DFT results

Formula; Symmetry; Theory; Atomic volume [Å³ per atom]
cubic Sc3GeO; No. 221; PBE; 16.4
spinel MgNi2O4; -; r2SCAN; 9.9